First-principles data

Formula & Symmetry & System & experiment & Functional & Result \\
\hline
Au & Fm-3m & - & shear modulus 27 GPa (approximate value), Young's modulus 78 GPa (isotropic), C11 192.9 GPa (fcc, single crystal, 298 K, adiabatic), C12 157 GPa (fcc) & LDA & density of states N(E) averaged over approximately E$_{F}$ ± 0.2 eV 0.280 states/eV per atom; Fermi-surface average of v$_{F}$ 13.45 10⁵ m/s; isotropic shear modulus μ (Hill approximation) 24.97 GPa; VRH Young's modulus 71.85 GPa; elastic tensor component C$_{11}$ 212.9 GPa; elastic tensor component C$_{12}$ 185.6 GPa \\
Mo1 O6 Sr2 Ti1 & I4/m & -3% axial strain in the [100] direction & - & PBE & density of states N(E) averaged over approximately E$_{F}$ ± 0.2 eV 0.339 states/eV per atom; spin polarization near E$_{F}$ 6.73 %; energy relative to the unstrained structure 8.384 meV/atom; axial stress under uniaxial loading (tensile positive) -6.901 GPa \\